Calculated properties

## cubic IrSn2 [Fm-3m, no. 225], DFT-r2SCAN optimised crystal structure
r²SCAN+SOC + Boltzmann transport with a constant mean free path results
remark: the same calculation in r2SCAN missed its lab check
ordinary weak-field Hall coefficient at 295 K (negative if electron-like): 2.58 ×10⁻¹⁰ m³/C

## AlMe3 adsorbed on chlorinated rutile TiO2(110), with 2.6 terminal Cl and 2.6 bridging Cl per nm², coverage 0.87 per nm², intact
RPBE-D3//r²SCAN+rVV10 results
remark: not checked against measurements; depends on the slab's thickness; counts from the monomer, though the vapour can be largely dimers; at best metastable, as a reacted form is lower in r2SCAN+rVV10
adsorption energy (negative if bound): -0.99 eV

## surface reaction Zn(C2H5)Cl_ads → ZnCl_ads + C2H5_ads over Mo(110)
harmonic transition-state theory on RPBE//rev-vdW-DF2 results
remark: only an estimate, as no saddle converged; a reactant or product has no intact minimum
log10 of the backward rate constant in s⁻¹ (300 °C, per site at unit coverages): -1.6

## W(110) (clean surface), HfCl4 adsorbed on a full inhibitor layer of trimethylamine (bound by NMe3 → C3H8N* + ½ H2; 3.4 per nm²), less one molecule per cell,, cell footprint 1.48 nm²
transition-state theory on rev-vdW-DF2//r²SCAN+rVV10 results
remark: not checked against measurements; with estimated vibrations
Arrhenius activation energy of molecular desorption (250 °C): 0.37 eV
log10 of the rate constant of molecular desorption in s⁻¹ (150 °C): 12.1
log10 of the rate constant of molecular desorption in s⁻¹ (250 °C): 12.9

## β-Si3N4(0001) with NH2 and NH coverages of 6.0 and 6.0 nm⁻², band of the symmetric N-C stretch of CH3 bonded to N (mixed with the rock of CH3 bonded to N; 3 modes per cell) at the reacting site after the step N-H* + Hf(NMe2)4 → N-Hf(NMe2)3* + HNMe2, cell covering 1.5 square nanometres
rev-vdW-DF2 results
remark: the product may have lower forms
mean length of the stretching bonds: 1.454 Å

## bare (001) surface of monoclinic ZrO2, etch step HBr(g) → Br (on 2 Zr) + H (on 1 O) (HBr splitting its H-Br bond, starting over Zr and O), computational cell spanning 1.07 nm² in the surface plane
rev-vdW-DF2//r²SCAN+rVV10 results
remark: not checked against measurements; the surface is metastable, as it has a lower form
reaction energy (from the separated reactants to the product): -2.05 eV

## CuAu-I ordered In0.5Ga0.5As [P-4m2, no. 115], Sn_In, In and Ga in alternate (001) planes (the real alloy is mostly random), charge +1, atom: As with 2 Ga at 2.52 Å, 1 Sn at 2.62 Å and 1 In at 2.65 Å, 2.6 Å from the defect
r²SCAN results
Bader charge of As (ground state): -0.67 e
change in the Bader charge of As (from the perfect crystal): 0.02 e

## the gas-phase dissociation PH2(OSiMe3)⁻ → PH(OSiMe3) + H⁻
ωB97M-V//ωB97X-D3(BJ) results
remark: not checked against measurements; the ion is at best metastable
dissociation energy at 0 K: 1.91 eV